Crystal  Symmetry  System  Theory  Result
Ti8ON3  C2/m  -  isotropic Eliashberg theory in r2SCAN  isotropic Eliashberg T_c 9.2 K
Zr4BN2  C2/m  -  isotropic Eliashberg theory in r2SCAN  isotropic Eliashberg T_c 0.8 K
CaIn7  Fm-3m  -  isotropic Eliashberg theory in r2SCAN  isotropic Eliashberg T_c 5.0 K
ScTi2N2  Immm  -  isotropic Eliashberg theory in r2SCAN  isotropic Eliashberg T_c 3.8 K
Ti4CO  I-4m2  spin-orbit: if heavy  isotropic Eliashberg theory in r2SCAN  isotropic Eliashberg T_c 1.6 K
SmPtGe  Pnma  -  isotropic Eliashberg theory in PBEsol  isotropic Eliashberg T_c 1.4 K
NaAu4In2  I4/mcm  -  isotropic Eliashberg theory in PBEsol  isotropic Eliashberg T_c 0.2 K
Rh3Zn4  R-3  -  isotropic Eliashberg theory in r2SCAN  isotropic Eliashberg T_c 0.0 K
ScHfN2  I41/amd  spin-orbit: if heavy  Eliashberg theory (on r2SCAN's linear response, with PBEsol's spin-orbit correction)  isotropic Eliashberg T_c 2.1 K; anisotropic Eliashberg T_c (r2SCAN, with any spin-orbit correction) 2.3 K; electron-phonon coupling constant λ 0.48; α²F-weighted log-average phonon energy from r2SCAN, including any correction for SOC 36.9 meV; Sommerfeld coefficient γ (r2SCAN, SOC-corrected where applicable) 3.16 mJ/(mol K²); defect-free London length λ_L calculated with r2SCAN, including the spin-orbit correction if any 36 nm
Sc6AsSe5  C2/m  -  isotropic Eliashberg theory in r2SCAN  isotropic Eliashberg T_c 0.4 K
Mo7Tc  P4/mmm  -  isotropic Eliashberg theory in r2SCAN  isotropic Eliashberg T_c 10.7 K
Sc3Cu4Ge4  Immm  -  isotropic Eliashberg theory in r2SCAN  isotropic Eliashberg T_c 0.0 K
Sr3Cu4Ge4  Immm  -  isotropic Eliashberg theory in r2SCAN  isotropic Eliashberg T_c 0.3 K
Zr3GeO  Cmcm  -  isotropic Eliashberg theory in r2SCAN  isotropic Eliashberg T_c 0.1 K
Sc2ZrN2  Immm  -  isotropic Eliashberg theory in r2SCAN  isotropic Eliashberg T_c 0.6 K
ScHf2N3  P-3m1  -  isotropic Eliashberg theory in r2SCAN  isotropic Eliashberg T_c 4.1 K
Ge2Se3  P-3m1  -  isotropic Eliashberg theory in PBEsol  isotropic Eliashberg T_c 3.4 K
Sc2TiN3  I4/mmm  -  isotropic Eliashberg theory in r2SCAN  isotropic Eliashberg T_c 1.3 K
Al5Si  Cmmm  -  isotropic Eliashberg theory in r2SCAN  isotropic Eliashberg T_c 4.3 K
Zr2TiC3  P-3m1  -  isotropic Eliashberg theory in r2SCAN  isotropic Eliashberg T_c 0.0 K
YPdAl  Pnma  -  isotropic Eliashberg theory in r2SCAN  isotropic Eliashberg T_c 0.1 K
Nb4SiC2  Cmcm  -  isotropic Eliashberg theory in r2SCAN  isotropic Eliashberg T_c 0.6 K
SrPd4Al8  I4/mmm  -  isotropic Eliashberg theory in r2SCAN  isotropic Eliashberg T_c 0.0 K
Pd6Cd2H  Fm-3m  -  isotropic Eliashberg theory in r2SCAN  isotropic Eliashberg T_c 0.0 K